We ran HSE06 with spin–orbit coupling on p-type conduction in La<sub>2</sub>Ag<sub>2</sub>O<sub>2</sub>SeS (space group P4mm, #99) and found that its largest ratio of power factor to scattering time at 300 K with a thermopower of at least 100 μV/K in magnitude is 5.8 ×10¹⁰ W/(m K² s).